Calculated properties

r²SCAN run on HI (C2/c) finished: non-SOC r2SCAN band gap = 3.54 eV
r²SCAN run on In₂HfF₆ (P-3m1) finished: non-SOC r2SCAN band gap = 1.29 eV
r²SCAN run on Cu₂ZrTeSeS (C2/m) finished: non-SOC r2SCAN band gap = 0.29 eV
r²SCAN run on SrCa2SnSe4 (P2/m) finished: non-SOC r2SCAN band gap = 2.04 eV
r²SCAN run on RbNaTeCl₆ (P312) finished: non-SOC r2SCAN band gap = 3.35 eV
r²SCAN run on CaH₄P₂O₈ (P-1) finished: non-SOC r2SCAN band gap = 5.90 eV
r²SCAN run on KBa2Al2F11 (I4/mmm) finished: non-SOC r2SCAN band gap = 8.26 eV
r²SCAN run on CsPbNbS₄ (P2₁/m) finished: non-SOC r2SCAN band gap = 2.46 eV
r²SCAN run on SrPb₂UO₈ (Cmmm) finished: non-SOC r2SCAN band gap = 1.31 eV
r²SCAN run on RbNaTlF₃ (P2₁/m) finished: non-SOC r2SCAN band gap = 3.35 eV
r²SCAN run on Cu₃SbS₃ (P2₁2₁2₁) finished: non-SOC r2SCAN band gap = 1.22 eV; vs experiment: Cu3SbS3 (phase not stated): band gap 1.83 eV (approximate value)
r²SCAN run on Si₂BAs (I-42d) finished: non-SOC r2SCAN band gap = 0.27 eV